{"formula": "TlCaMnCl6", "sg": "P-3, #147", "xc": "r2SCAN+U+rVV10 shifted to the HSE06 gap", "theoretical E_onset − Eg [eV]": 0.11, "energy at which direct absorption first reaches 10 per micrometre [eV]": 1.72, "α at 589 nm (direct transitions only) [per μm]": 22, "theoretical maximum power conversion efficiency of a 0.5 μm thick solar cell from direct absorption [%]": 23.9}
{"formula": "BiMgIO6", "sg": "P312, #149", "xc": "r2SCAN shifted to the HSE06 gap + SOC", "theoretical E_onset − Eg [eV]": 0.11, "energy at which direct absorption first reaches 10 per micrometre [eV]": 3.37, "α at 589 nm (direct transitions only) [per μm]": 0.00, "theoretical maximum power conversion efficiency of a 0.5 μm thick solar cell from direct absorption [%]": 9.0}
{"formula": "GdPSe2S2", "sg": "P-1, #2", "xc": "r2SCAN+rVV10 shifted to the HSE06 gap", "theoretical E_onset − Eg [eV]": 0.40, "energy at which direct absorption first reaches 10 per micrometre [eV]": 3.44, "α at 589 nm (direct transitions only) [per μm]": 0.00, "theoretical maximum power conversion efficiency of a 0.5 μm thick solar cell from direct absorption [%]": 4.7}
{"formula": "Sr2PtO4", "sg": "I41/acd, #142", "xc": "r2SCAN shifted to the HSE06 gap", "theoretical E_onset − Eg [eV]": 0.88, "energy at which direct absorption first reaches 10 per micrometre [eV]": 2.97, "α at 589 nm (direct transitions only) [per μm]": 0.0069, "theoretical maximum power conversion efficiency of a 0.5 μm thick solar cell from direct absorption [%]": 5.5}
{"formula": "MgV4O8", "sg": "Pm, #6", "xc": "r2SCAN+U shifted to the HSE06 gap", "theoretical E_onset − Eg [eV]": 0.09, "energy at which direct absorption first reaches 10 per micrometre [eV]": 1.83, "α at 589 nm (direct transitions only) [per μm]": 30, "theoretical maximum power conversion efficiency of a 0.5 μm thick solar cell from direct absorption [%]": 29.4}
{"formula": "Sc2PoS2", "sg": "Immm, #71", "xc": "r2SCAN shifted to the HSE06 gap + SOC", "theoretical E_onset − Eg [eV]": 0.73, "energy at which direct absorption first reaches 10 per micrometre [eV]": 1.75, "α at 589 nm (direct transitions only) [per μm]": 34, "theoretical maximum power conversion efficiency of a 0.5 μm thick solar cell from direct absorption [%]": 13.3}
{"formula": "BiSF", "sg": "P63/mmc, #194", "xc": "r2SCAN shifted to the HSE06 gap + SOC", "theoretical E_onset − Eg [eV]": 0.55, "energy at which direct absorption first reaches 10 per micrometre [eV]": 2.36, "α at 589 nm (direct transitions only) [per μm]": 2.8, "theoretical maximum power conversion efficiency of a 0.5 μm thick solar cell from direct absorption [%]": 15.4}
{"formula": "CdSe", "sg": "R3m", "xc": "r2SCAN+rVV10 shifted to the HSE06 gap", "theoretical E_onset − Eg [eV]": 0.03, "energy at which direct absorption first reaches 10 per micrometre [eV]": 2.99, "α at 589 nm (direct transitions only) [per μm]": 5.4, "theoretical maximum power conversion efficiency of a 0.5 μm thick solar cell from direct absorption [%]": 29.6}
{"formula": "K2PbVCl8", "sg": "P2/m", "xc": "r2SCAN+U+rVV10 shifted to the HSE06 gap", "theoretical E_onset − Eg [eV]": 0.13, "energy at which direct absorption first reaches 10 per micrometre [eV]": 2.33, "α at 589 nm (direct transitions only) [per μm]": 0.78, "theoretical maximum power conversion efficiency of a 0.5 μm thick solar cell from direct absorption [%]": 24.1}
{"formula": "Li2PbSiSe3S", "sg": "Cm, #8", "xc": "r2SCAN shifted to the HSE06 gap + SOC", "theoretical E_onset − Eg [eV]": 0.02, "energy at which direct absorption first reaches 10 per micrometre [eV]": 2.40, "α at 589 nm (direct transitions only) [per μm]": 5.6, "theoretical maximum power conversion efficiency of a 0.5 μm thick solar cell from direct absorption [%]": 25.0}
{"formula": "Sr4GeTe5", "sg": "I4, #79", "xc": "r2SCAN+rVV10 shifted to the HSE06 gap", "theoretical E_onset − Eg [eV]": 0.40, "energy at which direct absorption first reaches 10 per micrometre [eV]": 2.97, "α at 589 nm (direct transitions only) [per μm]": 0.00, "theoretical maximum power conversion efficiency of a 0.5 μm thick solar cell from direct absorption [%]": 5.1}
{"formula": "GaWMoO6", "sg": "Pc, #7", "xc": "r2SCAN+U shifted to the HSE06 gap", "theoretical E_onset − Eg [eV]": 0.10, "energy at which direct absorption first reaches 10 per micrometre [eV]": 2.48, "α at 589 nm (direct transitions only) [per μm]": 0.45, "theoretical maximum power conversion efficiency of a 0.5 μm thick solar cell from direct absorption [%]": 24.6}
{"formula": "ordered Mg0.5Cd0.5Te", "sg": "P-4m2, #115", "xc": "r2SCAN+rVV10 shifted to the HSE06 gap", "theoretical E_onset − Eg [eV]": 0.04, "energy at which direct absorption first reaches 10 per micrometre [eV]": 3.33, "α at 589 nm (direct transitions only) [per μm]": 0.00, "theoretical maximum power conversion efficiency of a 0.5 μm thick solar cell from direct absorption [%]": 13.9}
{"formula": "Sr3FeNb2O9", "sg": "P-1, #2", "xc": "r2SCAN+U shifted to the HSE06 gap", "theoretical E_onset − Eg [eV]": 0.41, "energy at which direct absorption first reaches 10 per micrometre [eV]": 4.37, "α at 589 nm (direct transitions only) [per μm]": 2.1, "theoretical maximum power conversion efficiency of a 0.5 μm thick solar cell from direct absorption [%]": 18.3}
{"formula": "PbLuAuS3", "sg": "Cmcm, #63", "xc": "r2SCAN shifted to the HSE06 gap", "theoretical E_onset − Eg [eV]": 0.64, "energy at which direct absorption first reaches 10 per micrometre [eV]": 2.66, "α at 589 nm (direct transitions only) [per μm]": 0.00, "theoretical maximum power conversion efficiency of a 0.5 μm thick solar cell from direct absorption [%]": 10.9}
{"formula": "Li3Cr2TiS6", "sg": "C2/m, #12", "xc": "r2SCAN shifted to the HSE06 gap", "theoretical E_onset − Eg [eV]": 0.22, "energy at which direct absorption first reaches 10 per micrometre [eV]": 1.98, "α at 589 nm (direct transitions only) [per μm]": 13, "theoretical maximum power conversion efficiency of a 0.5 μm thick solar cell from direct absorption [%]": 22.3}
{"formula": "TlAuPuSe3", "sg": "Cmcm, #63", "xc": "r2SCAN+rVV10 shifted to the HSE06 gap", "theoretical E_onset − Eg [eV]": 0.59, "energy at which direct absorption first reaches 10 per micrometre [eV]": 0.98, "α at 589 nm (direct transitions only) [per μm]": 14, "theoretical maximum power conversion efficiency of a 0.5 μm thick solar cell from direct absorption [%]": 1.2}
{"formula": "skutterudite Sn3Ir2S3", "sg": "R-3", "xc": "r2SCAN shifted to the HSE06 gap", "theoretical E_onset − Eg [eV]": 0.15, "energy at which direct absorption first reaches 10 per micrometre [eV]": 2.22, "α at 589 nm (direct transitions only) [per μm]": 5.8, "theoretical maximum power conversion efficiency of a 0.5 μm thick solar cell from direct absorption [%]": 28.2}
{"formula": "CaAsSe3", "sg": "P1", "xc": "r2SCAN+rVV10 shifted to the HSE06 gap", "theoretical E_onset − Eg [eV]": 0.25, "energy at which direct absorption first reaches 10 per micrometre [eV]": 2.52, "α at 589 nm (direct transitions only) [per μm]": 2.4, "theoretical maximum power conversion efficiency of a 0.5 μm thick solar cell from direct absorption [%]": 20.9}
{"formula": "CdInSbTe", "sg": "R3m, #160", "xc": "r2SCAN+rVV10 shifted to the HSE06 gap", "theoretical E_onset − Eg [eV]": 0.08, "energy at which direct absorption first reaches 10 per micrometre [eV]": 2.00, "α at 589 nm (direct transitions only) [per μm]": 11, "theoretical maximum power conversion efficiency of a 0.5 μm thick solar cell from direct absorption [%]": 24.6}
{"formula": "Li2PbSiSe2S2", "sg": "C2", "xc": "r2SCAN shifted to the HSE06 gap + SOC", "theoretical E_onset − Eg [eV]": 0.20, "energy at which direct absorption first reaches 10 per micrometre [eV]": 2.52, "α at 589 nm (direct transitions only) [per μm]": 4.2, "theoretical maximum power conversion efficiency of a 0.5 μm thick solar cell from direct absorption [%]": 20.4}
{"formula": "CsICl3", "sg": "I4/mmm, #139", "xc": "r2SCAN shifted to the HSE06 gap + SOC", "theoretical E_onset − Eg [eV]": 0.00, "energy at which direct absorption first reaches 10 per micrometre [eV]": 2.11, "theoretical maximum power conversion efficiency of a 0.5 μm thick solar cell from direct absorption [%]": 22.3}
{"formula": "ordered Hf0.5Ti0.5CoBi", "sg": "Pm, #6", "xc": "r2SCAN shifted to the HSE06 gap", "theoretical E_onset − Eg [eV]": 0.57, "energy at which direct absorption first reaches 10 per micrometre [eV]": 1.88, "α at 589 nm (direct transitions only) [per μm]": 68, "theoretical maximum power conversion efficiency of a 0.5 μm thick solar cell from direct absorption [%]": 19.0}
{"formula": "NbIBrCl2", "sg": "Immm, #71", "xc": "r2SCAN+rVV10 shifted to the HSE06 gap", "theoretical E_onset − Eg [eV]": 0.39, "energy at which direct absorption first reaches 10 per micrometre [eV]": 3.08, "α at 589 nm (direct transitions only) [per μm]": 0.39, "theoretical maximum power conversion efficiency of a 0.5 μm thick solar cell from direct absorption [%]": 15.2}